Se on S's site beside a vacancy of S in the same plane in free-standing monolayer 2H-MoS2; HSE06 (remark: not checked against measurements); formation energy of the neutral defect relative to solid Se and α-S: 3.21 eV